Simulation summary

r2SCAN predicts that a Zn atom (bonded to 4 O; 3.60 Å from the defect) at an O vacancy with one H 2.4 Å away (charge -1; as H on metal; the missing O was bonded to 1 Ga and 3 Zn; the metals nearest to the vacant site are Zn at 1.6 Å, Ga at 1.8 Å, Zn at 2.0 Å, Zn at 2.5 Å and Zn at 3.5 Å) in amorphous Ga-Zn oxide (Ga:Zn = 1:2) (remark: not checked against measurements; a learned potential made the glass; metals trap two of the electrons, and in HSE06 such forms are almost never as stable as charge +1; without the cell's charged background, about 0.2 eV higher per unit of positive charge; with the core hole its sign may differ) has an initial-state Zn 1s binding-energy shift (relative to its element's mean in the defect-free film) of -0.06 eV and an initial-state Zn 1s binding-energy shift (relative to the same atom without the defect) of -0.03 eV.